First-principles data

[r2SCAN meta-GGA] Ni3Rh4 [I4/mmm, No. 139]: formation energy per atom = 0.05 eV/atom
[r2SCAN meta-GGA] K2Ni3F8 [C2/m, No. 12]: formation energy per atom = -2.49 eV/atom